hydroxylated (101) face of α-cristobalite SiO2 with 4.9 OH nm⁻² present as single silanols, band of the Ta-O stretch of OH bonded to Ta (mixed with the bend of OH bonded to Ta; the higher in wavenumber of 2 such; one mode per cell) at the reacting site before the step Ta-O-H* + HfCl4 → Ta-O-HfCl3* + HCl (earlier: TaCl5 binds at O-H and loses Cl as HCl, then H2O replaces the grafted group's Cl with OH, releasing HCl (four times)), 1.6 nm² per periodic cell
functional: rev-vdW-DF2
average interatomic distance in the bonds that stretch: 1.891 angstrom